Simulation summary

Pd2In (Pnma)
functional: DFT-PBEsol
electronic DOS in a window of about ±0.4 eV centered on the Fermi energy: 0.410 states/eV per atom

Ta5Mo2 (0 0 1) surface (C2/m, #12), 14.3 Å thin film
functional: DFT (r2SCAN)
WF: 3.74 eV

Pu3Al (P4mm), In substituting for Al, 1 in 8
functional: DFT-PBEsol
a: 4.560 Å
lattice parameter c: 3.819 Å
average nearest-neighbor distance at the 14-coordinate dopant site: 3.238 Å
ΔV_atom/V_atom: 1.693 %

La3Y2Sc4Ga6 (F222)
functional: DFT-PBEsol
cell volume per atom: 24.3 Å³/atom

BaVAs2O8 (C2/m), (100) surface, 12.3 Å film
functional: vdW-DF2
remark: doubtful: it includes the strain energy of another functional's geometry
surface energy γ: 0.35 J m⁻²

Ag2GaAl6 (1 0 0) surface (C2/m, #12), 8.5 Å thin film
functional: DFT-PBEsol
electronic DOS in a window of about ±0.2 eV centered on the Fermi energy: 0.401 states/eV per atom

TaNbPd6 (P-6m2, #187)
functional: LAK
ΔHf: -0.30 eV per atom

Ag2Al (C2/m), (100) surface, 19.8 Å film
functional: EAM (force field)
surface energy γ: 1.07 J m⁻²